Computed values

## Ti_Al in Al3Ta(110) (Al-terminated, top-plane site)
rev-vdW-DF2 results
remark: this method missed its lab check on pure metals
substitution energy (Ti taken from solid Ti, Al returned to solid Al): 1.16 eV
segregation energy (from the like site 5.3 Å deep, negative if this site is favored): 0.55 eV

## C in place of one Ni atom 0.3 Å below the Ni/Si-terminated NiSi(111) surface, axes b < a < c, C relaxes off the site
BEEF-vdW on rescaled rev-vdW-DF2 geometries results
remark: the same calculation in rev-vdW-DF2 missed its lab check on pure metals
substitution energy (C taken from gaseous CH4 minus 2 H2, Ni returned to ferromagnetic solid Ni): 3.25 eV
segregation energy (from the like site 4.0 Å deep, negative if this site is favored): -0.90 eV